Computed values

Formula  Symmetry  Case  Theory  Remark  Result
hexagonal Al<sub>3</sub>Ir  P6<sub>3</sub>/mmc  -  HSE06  not checked against measurements; the lattice has imaginary phonons at 295 K in one or more functionals  ballistic conductance per unit area across the (0001) plane 0.322 ×10¹⁵ S/m²; ballistic conductance per unit area across the (10-10) plane 0.229 ×10¹⁵ S/m²; ballistic conductance per unit area across the (11-20) plane 0.230 ×10¹⁵ S/m²; ballistic conductance per unit area across the (10-11) plane 0.248 ×10¹⁵ S/m²; orientation-averaged ballistic conductance per unit area 0.261 ×10¹⁵ S/m²
cleavage of the Si-N bond in Si(OH)<sub>3</sub>-NHSiF<sub>3</sub> (a Si3N4 model cluster) by aqueous F⁻  -  3 additional explicit water molecules, 1 M etchant, associative mechanism  PBE0-D3(BJ)/SMD//B3LYP-D4  this method missed its lab check; ωB97M-V's Si-N barriers are far below those from measured etch rates  ΔG‡ at 25 °C (maximum rise in G from the reactants or any prior minimum) 70.0 kJ mol⁻¹; log₁₀(k<sub>TST</sub>/s⁻¹) per bond (25 °C, [etchant] = 1 M) 0.5
chlorine-assisted activation HI* + Cl* → HCl* + I* on Ru(0001) precovered with 7.9 Cl per nm²  -  surface cell area 1.02 nm²  optB88-vdW//rev-vdW-DF2  the same calculation in rev-vdW-DF2 missed its lab check on clean surfaces' barriers; the barrier may be too high, as the path starts above the reactants' lowest state  E<sub>a</sub>,rev (from separately adsorbed products) 1.42 eV
gas-phase reaction SiHMe3 + H2O → SiHMe2(OH) + CH4  -  -  transition-state theory on ωB97M(2)//PBE0-D3(BJ)  not checked against measurements; the barrier from the reactants' complex may be much higher  log10 of the pseudo-first-order rate constant in s⁻¹ at 100 Pa of co-reactant and 200 °C -19.2; log10 of the pseudo-first-order rate constant in s⁻¹ at 100 Pa of co-reactant and 300 °C -15.3; log10 of the pseudo-first-order rate constant in s⁻¹ at 100 Pa of co-reactant and 400 °C -12.6
zinc-blende GeSi  F-43m  P on Ge's site, ordered model, charge +1, no free-carrier scattering, 1e20 defects/cm³  HSE06 (partly with r2SCAN force constants) + T-matrix and Boltzmann transport  the same calculation in r2SCAN missed its lab check on dopants that give free carriers; the real, disordered material conducts heat much less well  lattice thermal conductivity κ<sub>L</sub> at room temperature for a boundary mean free path of 20 nm 8.99 W/m·K; lattice thermal conductivity κ<sub>L</sub> at room temperature for a boundary mean free path of 100 nm 21.5 W/m·K; lattice thermal conductivity κ<sub>L</sub> at room temperature for a boundary mean free path of 1000 nm 49.5 W/m·K
m-ZrO<sub>2</sub> (111) slab in vacuum (P21/c, 5 cation layers)  -  exchange of one O for 2 F on both faces, 2 per face per 49 Å² cell  LDA on r2SCAN+rVV10 geometries  not checked against measurements  surface formation energy (mean of both faces, relative to the crystal and free HF and H2O at 0 K) 0.1 J/m²; energy measured from bulk monoclinic (P21/c) and reservoirs of free HF and H<sub>2</sub>O at 0 K 25.5 meV per cation; total-energy change per oxygen atom of the bare film replaced by 2 F, with uptake of HF and release of H<sub>2</sub>O (exothermic if negative) -2.215 eV; magnitude of the vacuum potential step across the slab 0.00 eV
aqueous Sc-O scission with OH⁻ as the etching species (ScF<sub>2</sub>(H<sub>2</sub>O)-OSc(OH)<sub>2</sub>(H<sub>2</sub>O) cluster for Sc<sub>2</sub>O<sub>3</sub>)  -  with 3 extra water molecules treated explicitly, 1 mol L⁻¹ etchant, via hydrolysis  PBE0-D3(BJ)/SMD//B3LYP-D4  this method missed its lab check; includes the metal's uptake of water; the metal may hold too few waters; forms with a further bridge, which can be much lower, were left out  G(reactant complex) − G(separated reactants) at 25 °C -86.8 kJ mol⁻¹; G(TS) − ΣG(isolated reactants) for Sc–O bond cleavage at 25 °C -41.9 kJ mol⁻¹; relative free energy of the product complex (PC) at 25 °C, with the sum of the isolated reactants set to zero -53.7 kJ mol⁻¹
gas-phase reaction Ru(C2H5)Cp(CO) + Si(OH)(CH3)(OSiH3)2 → RuH(OSi(CH3)(OSiH3)2)(C2H5)Cp(CO)  -  second reactant: a molecular model of a silanol beside a methyl; surface modeled: a low-k organosilicate  transition-state theory with Eckart tunneling on PBE0-D3(BJ)//ωB97X-D3(BJ)  not checked against measurements  log₁₀ of the rate coefficient in cm³ molecule⁻¹ s⁻¹ at 100 °C in the high-pressure limit -27.5; log₁₀ of the rate coefficient in cm³ molecule⁻¹ s⁻¹ at 200 °C in the high-pressure limit -25.4; log₁₀ of the rate coefficient in cm³ molecule⁻¹ s⁻¹ at 300 °C in the high-pressure limit -23.9; log₁₀ of the rate coefficient in cm³ molecule⁻¹ s⁻¹ at 400 °C in the high-pressure limit -22.9
atomic Br on I-precovered Mo(110) (6.2 I/nm²)  -  surface cell area 1.12 nm²  rev-vdW-DF2  -  nearest surface Mo distance from adsorbate Br 2.59 angstrom
gas-phase dissociation nPrNH2⁺ → CH3CH2CHNH2⁺ + H  -  parent molecule: propylamine  ωB97M-V//ωB97X-D3(BJ)  not checked against measurements  ΔE of dissociation at 0 K 0.71 eV
single Sn atom on freestanding monolayer 1H-MoS<sub>2</sub> with one Mo and three adjacent S atoms removed from the upper face  -  deposited from above, final relaxed position, 77 atoms in the periodic sheet  r2SCAN+rVV10  -  E<sub>HOMO</sub> − E<sub>vac</sub> (atom side) -5.48 eV; E<sub>LUMO</sub> − E<sub>vac</sub> (atom side) -5.08 eV
Mg/Ta co-substituted wurtzite GaN with cation-site fractions of 25% Mg and 12.5% Ta  -  zero stress, one Ga<sub>30</sub>Mg<sub>12</sub>Ta<sub>6</sub>N<sub>48</sub> SQS supercell, coherent switching path through the planar layered-hexagonal structure  r2SCAN+rVV10  -  anion switching displacement relative to the cations (mean) 1.245 angstrom; average effective charge carried by an anion during switching -3.02 e
the CsCl-type RuAl(110) / 7.9 O atoms per nm² / CsCl-type RuAl(110) junction  -  listed from the bottom up, close-packed rows parallel  r2SCAN  an idealized interface  net Bader charge of the O normalized to interface area -13.6 e/nm²
monoclinic Sr<sub>3</sub>Ge<sub>2</sub>N<sub>2</sub>  P2<sub>1</sub>/m  structure optimized with r2SCAN, axes chosen so that c > a > b  r2SCAN + Boltzmann transport with a constant mean free path  not checked against measurements  transverse orbital magnetoresistance Δρ/ρ at Bλ = 100 T nm (averaged over three axes) 1.3 %; transverse orbital magnetoresistance Δρ/ρ at Bλ = 1000 T nm (averaged over three axes) 70 %; orbital magnetoresistance with field parallel to current (average of three axes, B times mean free path = 100 T nm) 1.1 %; orbital magnetoresistance with field parallel to current (average of three axes, B times mean free path = 1000 T nm) 53 %
amorphous GaZnO_x (Ga/Zn = 1/5)  -  Zn atom (bonded to 4 O; 3.86 Å from the defect) at an O vacancy (charge +2; the missing O was bonded to 4 Zn; nearest metals Zn at 2.4 Å, Zn at 2.5 Å, Zn at 2.5 Å, Zn at 2.7 Å and Zn at 3.6 Å)  r2SCAN  such values missed their lab check; a learned potential made the glass  ⁶⁷Zn quadrupolar coupling constant C_Q 23.0 MHz; quadrupolar asymmetry parameter η<sub>Q</sub> 0.43
non-crystalline In–Ga–Zn oxide with [In]:[Ga]:[Zn] = 1:1:2  -  In atom (bonded to 4 O; 3.56 Å from the defect) at interstitial H (charge +1; as a hydroxyl; nearest metals Ga at 2.4 Å, Zn at 2.5 Å, Ga at 3.2 Å, In at 3.3 Å and In at 3.6 Å)  r2SCAN  such values missed their lab check, which had only other elements; a learned potential made the glass  ¹¹⁵In quadrupole coupling C_Q (eQV_zz/h) 140 MHz; quadrupolar asymmetry parameter η<sub>Q</sub> 0.32
cubic W (tungsten)  Im-3m  under uniaxial strain perpendicular to (110), in-plane lattice parameters fixed  r2SCAN  past the first instability in r2SCAN  minimum phonon frequency over q-points commensurate with a small supercell at a tensile strain of 24% (excluding acoustic modes at Γ, imaginary given as negative) -1.57 THz
shorted metal-ferroelectric-metal structure of Pca2_1 Hf<sub>0.5</sub>Zr<sub>0.5</sub>O<sub>2</sub>(001) with W(110) as top and bottom electrodes  -  t = 8 cation layers, ordered alloy, bcc W strained to film, monodomain, abrupt interfaces, P = 0 for cubic fluorite, +1/2 F per outermost cation at top interface, P down (away from top)  RPBE on r2SCAN+rVV10 geometries  not checked against measurements; includes any change in the interface's reconstruction  energy change from the stoichiometric interface (relative to F2 at 0 K, uncorrected) -3.31 eV per F added
the aqueous cleavage of the Si-O bond of Si(OSiH3)2(NH2)-OSiH3 (a cluster model of silicon oxynitride) by acid hydrolysis with H3O⁺  -  3 further explicit waters, etchant at 1 mol/L, associative path  ωB97M-V/C-PCM//B3LYP-D4  this method missed its lab check; the change with temperature is unreliable  log₁₀(k<sub>TST</sub>/s⁻¹) per bond (80 °C, [etchant] = 1 M) 7.8; log₁₀(k<sub>TST</sub>/s⁻¹) per bond (160 °C, [etchant] = 1 M) 6.7
isolated slab with 8 metal-atom layers built from bulk P42/nmc HfO<sub>2</sub> in the (112) orientation  -  3 O removed from each face of the 36 Å² slab cell with 2 F added for each one, indexed using cell edges of 3.6, 3.6 and 5.2 Å  r2SCAN on r2SCAN+rVV10 geometries  not checked against measurements; the film left that phase as it relaxed, and what it became depends on the search  excess energy normalised to surface area, averaged over both sides, taking the crystal and free HF and H<sub>2</sub>O at 0 K as zero -1.379 J/m²; energy measured from bulk monoclinic (P21/c) and reservoirs of free HF and H<sub>2</sub>O at 0 K -243.7 meV per cation; total-energy change per oxygen atom of the bare film replaced by 2 F, with uptake of HF and release of H<sub>2</sub>O (exothermic if negative) -2.431 eV; magnitude of the vacuum potential step across the slab 0.01 eV
aqueous reaction Si(OSiH<sub>3</sub>)<sub>2</sub>(OH)-CH<sub>3</sub> + H2O (Si–C cleavage, low-k organosilicate cluster model)  -  associative pathway in pure water, 3 extra explicit H2O  ωB97M-V/SMD//B3LYP-D4  this method missed its lab check  G(reactant complex) − G(separated reactants) at 25 °C 16.4 kJ mol⁻¹; free energy of activation from the separated reactants to the first transition state at 25 °C (Si–O bond formation with 2 hydrogen transfers) 112.2 kJ mol⁻¹; ΔG(INT) vs. separated reactants (adduct, 25 °C) 110.0 kJ mol⁻¹; ΔG<sub>TS2</sub> relative to the free reactants (Si-C breaking with H transfer, T = 25 °C) 206.0 kJ mol⁻¹; relative free energy of the product complex (PC) at 25 °C, with the sum of the isolated reactants set to zero -69.9 kJ mol⁻¹
H-covered diamond(001)-2×1  -  neutral P atom on C's site, 1.01 nm² surface cell  r2SCAN+rVV10  a carrier lies partly on the slab's underside  Bader charge of the P atom (in the second atomic layer) 2.18 e
NCCN on Ir(111)  -  -  rev-vdW-DF2  this method missed its lab check  formation energy (gas-phase references: NH<sub>3</sub>, CH<sub>4</sub>, H<sub>2</sub>) 5.25 eV
Y_Hf at the 180° domain wall on (010) in polar orthorhombic Hf<sub>0.5</sub>Zr<sub>0.5</sub>O<sub>2</sub> (space group Pca2_1)  -  with the tetragonal pattern reversed and the polar layers in register, which is locally Pbca, cations ordered in planes that alternate along c, at +1% biaxial strain across the polar axis, charge -1, defect at (0, 0, 0) of the non-polar parent's cell, one defect per 53 Å² of wall, wall moving with oxygen crossing the cation plane  PBEsol on r2SCAN+rVV10 geometries  not checked against measurements  ΔE‡ for motion of the undefected domain wall, same area of wall 0.762 eV
amorphous InGaZnO4 (cooled at 3 K/ps)  -  O atom (bonded to 2 Ga and 1 Zn; to 1 In, 2 Ga and 1 Zn without the defect; 2.56 Å from the defect) at an O vacancy (charge +2; the missing O was bonded to 1 Ga and 2 Zn; nearest metals Ga at 2.0 Å, Zn at 2.1 Å, Zn at 2.7 Å, Ga at 3.1 Å and Ga at 3.1 Å)  r2SCAN  not checked against measurements; a learned potential made the glass; the structure isn't a minimum in HSE06; includes a lasting rearrangement of the glass; without the cell's charged background, about 0.2 eV higher per unit of positive charge; with the core hole its sign may differ  initial-state O 1s core-level binding energy shift relative to the O average in the defect-free film -0.08 eV; change in the atom's initial-state O 1s binding energy on introducing the defect -0.09 eV
hydroxylated α-cristobalite SiO<sub>2</sub>(101) (single silanols, 4.9 OH/nm²)  -  reaction O-H* + TiF4 → O-TiF3* + HF (first ligand exchange), 1.63 nm² supercell  transition-state theory on RPBE//r2SCAN+rVV10  r2SCAN+rVV10 missed its lab check on barriers; the products lie above the transition state  log10 of the reaction rate per free site (s⁻¹) from the gas phase at 1 Torr and 100 °C -11.8; log10 of the reaction rate per free site (s⁻¹) from the gas phase at 1 Torr and 200 °C -9.3; log10 of the reaction rate per free site (s⁻¹) from the gas phase at 1 Torr and 300 °C -7.7; log10 of the reaction rate per free site (s⁻¹) from the gas phase at 1 Torr and 400 °C -6.6
initially clean Si(100)-p(2×2) (asymmetric dimers) with 6.8 HCl/nm² added  -  recoil ejection of SiCl3 from the surface, recoil group: whole SiCl<sub>3</sub>, direction: outward normal, surface attachment: 1 Si-Si bond, depth of group's Si below highest atom: 1.03 Å, cell: 1.18 nm², temperature: 0 K  HSE06 on r2SCAN geometries  the same calculation in r2SCAN missed its lab check on differences between elements' cohesive energies  frozen-fragment dissociation energy for loss of neutral SiCl<sub>3</sub> 2.83 eV
bond-breaking step that turns adsorbed CH<sub>2</sub>NH into adsorbed CH<sub>2</sub>N plus hydrogen adatom on Al/Ir-terminated IrAl(110)  -  -  harmonic transition-state theory on rev-vdW-DF2  this method missed its lab check on barriers  decadic logarithm of the forward rate coefficient in s⁻¹ at 200 °C 3.1; decadic logarithm of the forward rate coefficient in s⁻¹ at 300 °C 5.0; decadic logarithm of the forward rate coefficient in s⁻¹ at 400 °C 6.3; log₁₀(k_−1/s⁻¹), reverse step, per site with θ = 1 for each reacting adsorbate, T = 300 °C 0.2; log10 of the reactive sticking coefficient at 300 °C -0.1
monoclinic Bi<sub>9</sub>I<sub>2</sub>  P2<sub>1</sub>/m  structure optimized with r2SCAN, axes chosen so that c > a > b  PBEsol + Boltzmann transport with a constant mean free path  the same calculation in r2SCAN missed its lab check; without dispersion, so weakly bound layers or chains may lie too far apart; the mean Hall coefficient's sign depends on the scattering that is assumed; so anisotropic that a polycrystal's value can lie far from the mean  directional mean of the ordinary Hall coefficient for ω<sub>cτ</sub> ≪ 1 at 295 K (R<sub>H</sub> < 0 for electrons) 8.64 ×10⁻¹⁰ m³/C
tetragonal (P42/nmc) ZrO2 with Sc on 6.25% of the cation sites and compensating vacancies on 1.56% of the O sites  -  stress-free, one quasi-random Zr30Sc2O63 cell  PBEsol  the same calculation in r2SCAN+rVV10 missed its lab check  tr(ε^S)/3 (static, relative) 47.5; lowest principal clamped static permittivity ε^S 21.0; intermediate principal static κ at fixed strain 59.4; largest principal static ε<sub>r</sub> at constant strain 62.1
rutile TiO<sub>2</sub> with 1 Ti replaced by Pb and 2 by Ta in a supercell of 8 formula units  -  space group Cm, lowest-energy configuration sampled, fully relaxed at zero pressure  r2SCAN+rVV10  not checked against measurements  largest deviation of O from its ideal lattice site 0.45 angstrom
gas-phase reaction [Sc(OiPr)3]2 → 2 Sc(OiPr)3  -  -  ωB97M-V//PBE0-D3(BJ)  not checked against measurements  ΔH_298K of dissociation 286.8 kJ mol⁻¹; Gibbs free energy of reaction at 298 K and 1 bar 209 kJ mol⁻¹; Gibbs free energy of reaction at 500 K and 1 bar 154 kJ mol⁻¹; Gibbs free energy of reaction at 700 K and 1 bar 99 kJ mol⁻¹